With hybrid DFT (HSE06), we obtain for CuZn2P2O8 in P-1, No. 2 a theoretical band gap Eg of 3.88 eV.
Calculations on InGa7Te2Se6 in P3m1, No. 156 with HSE06+D3(BJ) yield a theoretical largest energy gap near the Fermi level of 0.724 eV and a theoretical energy gap between occupied and unoccupied states of 0.724 eV.
With DFT (PBEsol), we obtain for a neutral arsenic antisite on the indium site in In3Ga4As7 in R3, No. 146 (vs. pure elements, 28 atoms/cell) an energy of formation of 1.65 eV.
With DFT (PBEsol), we obtain for AgIBr2 in C2/m a theoretical band gap Eg of 0.30 eV.
Calculations on LiZnPO4 in I-4 with DFT (PBEsol) yield a static relative permittivity of 5.7.
Calculations on the (110) GaAlSb2 surface in Pca21, No. 29 (10.6 Å thick layer) with optB88-vdW yield a theoretical band gap Eg of 0.29 eV.
With HISS, we obtain for the (10-11) TiAg2 surface in P6/mmm, No. 191 (8.9 Å thick layer) a DOS near EF (about ±0.2 eV) of 0.595 states/eV per atom.
With DFT-LDA, we obtain for silicon replacing gallium in Ta5Ga2C3 in R-3m, No. 166 (sublattice concentration 1/8) (remark: doubtful: it includes the strain energy of another functional's geometry) a ΔE_sub of 0.02 eV.